First-principles data

Formula; Space group; Functional; Result
Na4CmO4; C2/m, #12; DFT-r2SCAN; splitting between the top valence band and the next same-spin band 0.32 eV
Sr2ErCu2GaO7; Ima2; DFT-r2SCAN; splitting between the top valence band and the next same-spin band 0.00 eV
MnZrO3; R-3, #148; r2SCAN+U; splitting between the top valence band and the next same-spin band 0.07 eV
CrFeP; Pnma, #62; DFT-r2SCAN; splitting between the top valence band and the next same-spin band 0.05 eV
Sr2MnHfS5; Cmc21, #36; DFT-r2SCAN; splitting between the top valence band and the next same-spin band 0.00 eV
Ba2CrTaS6; R-3m, #166; DFT-r2SCAN; splitting between the top valence band and the next same-spin band 0.15 eV
Li2AgPuCl6; R3, #146; DFT-r2SCAN; "splitting between the top valence band and the next same-spin band 0.19 eV; separation of the valence-band edges of the two spin channels 1.24 eV"
RuTa2O7F; Cmmm, #65; DFT-r2SCAN; splitting between the top valence band and the next same-spin band 0.00 eV
Na3MnCr2O6; C2/m; r2SCAN+U; splitting between the top valence band and the next same-spin band 0.40 eV
Ti15VO24; P1, #1; r2SCAN+U; splitting between the top valence band and the next same-spin band 0.01 eV
BiMn2O6; P-31m; r2SCAN+U; splitting between the top valence band and the next same-spin band 0.16 eV
CuPd3F9; Cc, #9; DFT-r2SCAN; splitting between the top valence band and the next same-spin band 0.00 eV
LiNpMo2O8; C2, #5; DFT-r2SCAN; splitting between the top valence band and the next same-spin band 0.01 eV
MgCrSi2O6; P21/c, #14; r2SCAN+U; splitting between the top valence band and the next same-spin band 0.00 eV
CoVBr6; C2/m, #12; r2SCAN+U+rVV10; splitting between the top valence band and the next same-spin band 0.01 eV
Ag2SnF8; C2/m; DFT-r2SCAN; splitting between the top valence band and the next same-spin band 0.01 eV
Na2Sc2USe6; C2/m; r2SCAN+rVV10; splitting between the top valence band and the next same-spin band 0.01 eV
layered perovskite potassium tetrafluoronickelate; -; r2SCAN+U; splitting between the top valence band and the next same-spin band 0.00 eV
Ca2NbMoO6; C2/m; r2SCAN+U; splitting between the top valence band and the next same-spin band 0.14 eV
KOsBr6; R-3m; r2SCAN+rVV10; splitting between the top valence band and the next same-spin band 0.30 eV
Cu2ZnTeO6; C2/c; DFT-r2SCAN; splitting between the top valence band and the next same-spin band 0.00 eV
Sr3CrSbO7; I4mm, #107; r2SCAN+U; splitting between the top valence band and the next same-spin band 0.31 eV
RbAgBiCl6; C2, #5; r2SCAN+rVV10; splitting between the top valence band and the next same-spin band 0.14 eV
La2Mo2O7; Pnnm; r2SCAN+U; splitting between the top valence band and the next same-spin band 0.00 eV